formula	symmetry	case	functional	volume [Å³/atom]
ordered GaP0.5As0.5	Cm	(001) in-plane biaxial strain of +1.5%	DFT (PBE)	22.7
Ga4InP4Sb	R3m	-	DFT (PBEsol)	22.8
PdBeF6	R-3	(0001) in-plane biaxial strain of -2.4%	DFT (PBE)	10.3
MgHgSe2	P3m1	-	vdW-DF2	31.2